{"formula": "FeIrCl6", "sg": "P-31m", "xc": "r²SCAN+U+rVV10", "theoretical density [g/cm^3]": 4.06, "energy relative to the most stable decomposition products [meV atom⁻¹]": 44}
{"formula": "CoThN2", "sg": "P4/mmm", "xc": "r²SCAN", "theoretical density [g/cm^3]": 10.54, "energy relative to the most stable decomposition products [meV atom⁻¹]": 21, "E_coh [eV atom⁻¹]": 6.12, "N(E_F) [per eV per atom]": 0.55}
{"formula": "NaBeAs", "sg": "P63/mmc", "xc": "r²SCAN+rVV10", "theoretical density [g/cm^3]": 3.21, "energy relative to the most stable decomposition products [meV atom⁻¹]": -128, "E_coh [eV atom⁻¹]": 3.22, "measured": "density 3.16 g/cm³ (Ni2In type, directly measured density)"}
{"formula": "CrS", "sg": "Pbcm", "xc": "PBE", "theoretical density [g/cm^3]": 4.59, "energy relative to the most stable decomposition products [meV atom⁻¹]": 103, "E_coh [eV atom⁻¹]": 4.11, "N(E_F) [per eV per atom]": 0.63, "measured": "CrS (phase not stated): density 3.97 g/cm³ (powder), cohesive energy 824 kJ/mol (heats of formation)"}
{"formula": "NbMn6Al2Ge4", "sg": "P6/mmm", "xc": "r²SCAN", "theoretical density [g/cm^3]": 6.95, "energy relative to the most stable decomposition products [meV atom⁻¹]": 88, "E_coh [eV atom⁻¹]": 3.91, "N(E_F) [per eV per atom]": 0.42}
{"formula": "Rb2NaInH6", "sg": "Fm-3m", "xc": "PBEsol", "theoretical density [g/cm^3]": 3.40}
{"formula": "L12 Pd3Au", "xc": "r²SCAN+rVV10", "theoretical density [g/cm^3]": 13.98, "energy relative to the most stable decomposition products [meV atom⁻¹]": -2, "E_coh [eV atom⁻¹]": 4.34, "N(E_F) [per eV per atom]": 1.07}
{"formula": "Na6CeO5", "sg": "I4mm", "xc": "r²SCAN+rVV10", "theoretical density [g/cm^3]": 3.55, "energy relative to the most stable decomposition products [meV atom⁻¹]": 8, "E_coh [eV atom⁻¹]": 4.15}